DFT results

Crystal; Symmetry; System; Method; Remark; Result
antifluorite Rb2S; Fm-3m; -; AM05; -; "calculated widest gap in the density of states around EF 2.185 eV; calculated energy of the lowest unoccupied state relative to the highest occupied state 2.185 eV"
YSc3Cu4; Im-3m; -; PET-OMAD-S (machine-learned potential); -; V/N 17.4 Å³/atom
NbSe4; P4/mcc, no. 124; -; r2SCAN meta-GGA; -; electronic density of states near the Fermi level (within about 0.4 eV) 0.250 states/eV per atom
BaSrTi2O6; Cm; Fe substituting for Ti (site 1 of 2), 1 in 6; GGA-PBEsol; -; "unit-cell parameter a 5.539 Å; lattice parameter b 5.539 Å; c 7.846 Å; average distance from the dopant site to its 6 nearest neighbors 1.906 Å; relative variation of the volume per atom -2.331 %"
ordered Sn0.25Ge0.375Si0.375; P1, no. 1; -; GGA-PBE; -; calculated energy of the lowest unoccupied state relative to the highest occupied state 0.000 eV
HFeSe2; Pnnm, no. 58; magnesium incorporated on the iron sublattice (Mg_Fe), doped with 25% magnesium, biaxially strained by +0.8% in the ordered crystal's own (001) plane; PW91; doubtful: the average over energy may be far from the value at the Fermi level itself, and can even change the other way; "electronic density of states near the Fermi level (within about 0.4 eV) 0.514 states/eV per atom; spin polarization near EF -38.57 %"
sphalerite-type cadmium selenide; -; (110) face, 11.0 Å slab; MACE-MPA-0+D3(BJ) (machine-learned potential); -; γ_surf 0.45 J/m²
HfTi2TaSi8; Pm; -; r2SCAN meta-GGA; -; "unit-cell parameter a 7.136 Å; lattice parameter b 3.595 Å; c 7.175 Å"
rock-salt scandium monosulfide; -; (001) face, 15.4 Å slab; GGA-PBEsol; -; "nearest-neighbor distance averaged over all atoms 2.510 Å; geometric slab thickness excluding atomic radii 13.19 Å; shortest interatomic contact 2.414 Å"
LiRh2Si2; P4/mbm, no. 127; neutral lithium on the silicon site (Li_Si), 30-atom host supercell, chemical potentials taken from the elemental phases; GGA-PBE; -; E_form -0.20 eV
TaNb3O10; Cm; -; GGA-PBEsol; doubtful: the cell and its end members may not have kept one structure; alloy formation enthalpy from the Cmmm parent compounds Ta2O5 and Nb2O5 -0.329 meV per atom
CaZn2Cu3; Cmmm, no. 65; -; GGA-PBEsol; -; enthalpy of formation -0.18 eV atom⁻¹
Al2NP; R3m; (11-20) surface, 6.9 Å film; TPSS; -; conduction band minimum below the vacuum level 3.75 eV
Si5C3; Cm, no. 8; (010) face, 6.4 Å slab; r2SCAN meta-GGA; -; VBM depth below vacuum 4.91 eV
ordered Al0.5Ga0.5P; Cm, no. 8; -; GGA-PBE; doubtful: it includes the strain energy of another functional's geometry; enthalpy of formation -0.51 eV atom⁻¹
NiAl3; C2/m; -; revTPSS; -; electronic density of states near the Fermi level (within about 0.4 eV) 0.351 states/eV per atom
gamma-germanium nitride; Fd-3m, no. 227; neutral germanium vacancy (V_Ge) (4-fold site), 28-atom supercell; HSE06@PBE; -; "calculated widest gap in the density of states around EF 1.426 eV; calculated energy of the lowest unoccupied state relative to the highest occupied state 1.171 eV"
Al3P2As; Imm2; (010) surface, 17.6 Å film; CHGNet 0.3.0 (machine-learned potential); -; γ_surf 0.52 J/m²
Co2PdNi; Pmmm, no. 47; (110) face, 4.2 Å slab; EAM (force field); -; γ_surf 1.73 J/m²
MgCd2ZnS4; P3m1; -; HSE06@PBE; -; calculated band gap Eg 2.56 eV
ordered GaP0.4As0.6; Imm2, no. 44; -; GGA-PBEsol; -; "longitudinal acoustic velocity (polycrystalline average) 5.324 km s⁻¹; shear sound speed (polycrystalline) 3.106 km s⁻¹; Debye characteristic temperature from elastic data 368.4 K"
hafnium oxide; -; thin (100)-oriented layer, approximately 9 Å thick; DFT-LDA; -; VBM depth below vacuum 5.34 eV
Ge5SiP6; Cm, no. 8; -; MACE-MPA-0+D3(BJ) (machine-learned potential); -; enthalpy of formation -0.03 eV atom⁻¹
1T-tin diselenide; -; nanosheet, layer count 2; PBEsol+D3(BJ); -; VBM depth below vacuum 6.00 eV
CdZn2Te3; I-4m2; (100) surface, 11.0 Å film; GGA-PBEsol; -; calculated lowest direct bandgap 1.486 eV
Sb2Se2Te; -; Si substituting for Sb (next to 6 Se) in a sheet, under -1.6% of biaxial strain in its plane, 25% Si; PW91; doubtful; work function φ 4.83 eV
bcc iron; Im-3m, no. 229; (111) face, 4.9 Å slab; GGA-PBEsol; -; "electronic density of states near the Fermi level (within about 0.2 eV) 1.072 states/eV per atom; spin polarization near EF -49.53 %; maximum site-projected spin moment 3.035 μ_B"
YInSc2AlGaN6; C2, no. 5; -; MACE-MPA-0 (machine-learned potential); -; alloy formation enthalpy from the C2 parent compounds YInSc2Al2N6 and YInSc2Ga2N6 0.068 meV per atom
ZrNb2CN2; C2/m; Hf substituting for Zr, 1 in 5; DFT-LDA; -; electronic density of states near the Fermi level (within about 0.4 eV) 0.377 states/eV per atom
Fe3Co2Pt; P4/mmm, no. 123; (110) face, 3.9 Å slab; DFT-LDA; -; calculated band gap Eg 0.00 eV
TiTaSi4; P2/c, no. 13; (010) face, 8.6 Å slab; GGA-PBE; -; work function φ 4.14 eV
zinc-blende aluminum phosphide; -; (110) face, 9.7 Å slab; DFT-LDA; -; conduction band minimum below the vacuum level 4.84 eV